{"formula": "V2Cu", "sg": "#11", "xc": "r²SCAN", "ΔHf [eV atom⁻¹]": 0.02}